DFT results

With HSEsol, we obtain for ordered Ba0.5Sr1.5Zn (C2/m, monoclinic) a mean density of states in a window of roughly ±0.4 eV centred on E_F of 0.959 states/eV per atom.

With r²SCAN, we obtain for Mn substituting for Ir (site 2 of 2) in Ru3Ir2 (P-6m2) (25% Mn) a mean density of states in a window of roughly ±0.4 eV centred on E_F of 0.877 states/eV per atom.

Calculations on Sc4IrNi2Zn (R-3m, rhombohedral) with r²SCAN yield a mean density of states in a window of roughly ±0.4 eV centred on E_F of 0.596 states/eV per atom.

Calculations on the neutral point defect V_Zn in Y8IrZn2 (P-1, triclinic) (33-atom supercell) with r²SCAN yield a mean density of states in a window of roughly ±0.4 eV centred on E_F of 0.833 states/eV per atom.